DFT results

We ran r2SCAN on GaCuPtIr (F-43m) and found that its formation energy is -0.33 eV/atom.

We ran MS0 on CuLa2 (I4/mcm) and found that its volume is 27.9 Å³/atom.

We ran rVV10 on RaIn2Br6 (R3) and found that its volume is 38.5 Å³/atom.

We ran PBEsol on RbKLiRhH6 (P3m1) and found that its shear modulus (Hill average) is 10.79 GPa, its Young's modulus (Hill average) is 26.79 GPa, its elastic constant C11 is 38.14 GPa, its elastic constant C12 is 11.70 GPa and its elastic constant C13 is -1.62 GPa.

We ran SevenNet-0 (machine-learned potential) on Cr2Te3Se (P21) and found that its transverse speed of sound in a polycrystal is 2.136 km/s and its elastic Debye temperature is 246.2 K.

When PtSi2 (Fm-3m) is calculated with PBEsol, the volume is 16.0 Å³/atom.

We ran LDA on GaAgZr6 (Pm-3) and found that its theoretical band gap is 0.00 eV.

When BeCdSeTe (Pmm2) is calculated with r2SCAN+D3(BJ)-ATM, the volume is 25.1 Å³/atom.

We ran PBEsol+DMFT on Sc2CrAuC (P4/mmm) (at 4 GPa) and found that its largest lasting moment of a d shell in the paramagnet is 2.082 μB and its largest instantaneous moment of a d shell is 2.685 μB.

We ran r2SCAN-L on MgHgS2 (C2/m) and found that its volume is 22.1 Å³/atom.

We ran LDA on In2TeS4 (C2/m) (-2.25% biaxial strain in the (001) plane) and found that its volume is 23.8 Å³/atom.

When BaMgSeS (Pmm2) is calculated with PBEsol, the highest zone-centre vibration of the computed cell is 318.1 cm⁻¹ and the energy of mixing from BaMgS2 and BaMgSe2 in the Pmmn structure is 15.57 meV/atom.

When V3CN2 (Immm) is calculated with PBEsol, the lowest optical phonon at the zone centre (negative if imaginary) is 113.5 cm⁻¹.

When ScNb3Zr2 (P-62m) is calculated with SevenNet-l3i5 (machine-learned potential), the volume is 20.9 Å³/atom.

We ran HSE06+D3(BJ) on niobium(IV) selenide (C2/m) and found that its density of states within about 0.4 eV of the Fermi level is 0.423 states/eV per atom.

When Al5N3As2 (Cm) is calculated with MACE-MPA-0 (machine-learned potential) (remark: doubtful: it relaxed to a cell whose proportions differ from the given one's by over 8%), the shear modulus (Hill average) is 55.71 GPa, the Young's modulus (Hill average) is 146.2 GPa, the Poisson's ratio (Hill average) is 0.312, the Vickers hardness (empirical estimate) is 8.412 GPa, the longitudinal speed of sound in a polycrystal is 7.425 km/s and the transverse speed of sound in a polycrystal is 3.882 km/s.